Computed values

With r²SCAN+D3(BJ)-ATM, we obtain for a 2D form of CaCdBr4 (P2/m) (3 layers) an electron affinity of 3.90 eV.

With PBE0@PBE, we obtain for a 2D form of Ga6Se3Te2S (remark: doubtful) an electron affinity of 2.99 eV.

With HSE06@PBE, we obtain for a 2D form of ordered TlCl0.5I0.5 (Amm2) (3 layers) (remark: doubtful) an electron affinity of 3.25 eV.

With DFT-PBEsol, we obtain for the (010) facet of SiGe2N4 (P21/m) (7.6 Å film) an electron affinity of 4.90 eV.

Calculations on the (100) facet of SnSi2 (C2/m) (6.2 Å film, hydrogen-capped) with DFT-HSE06 yield an electron affinity of 3.45 eV.

Calculations on a thin (010)-oriented layer of SiCO4 (about 8 Å thick (on the ordered crystal's own axes)) with DFT-PBE yield an electron affinity of 2.94 eV.

With HSE06@PBE, we obtain for the (110) facet of B1 RbH (8.4 Å film) an electron affinity of 0.80 eV.

Calculations on the (110) facet of TiCoBi (F-43m) (4.2 Å film) with DFT-r2SCAN yield an electron affinity of 3.95 eV.

Calculations on the (010) facet of ordered AlP0.75As0.25 (Cm) (9.8 Å film) with HSE06@PBE yield an electron affinity of 4.34 eV.

Calculations on the (010) facet of baddeleyite-type HfO2 (7.7 Å film) with DFT-PBEsol yield an electron affinity of 1.76 eV. As measured, HfO2 (phase not stated) has an electron affinity of 2.7 eV.

With WC, we obtain for the (010) facet of LiAg2Br3 (Cmmm) (8.4 Å film) an electron affinity of 3.90 eV.

Calculations on a 2D form of α-HfNCl (1 layer) with PBE0@PBE yield an electron affinity of 3.15 eV.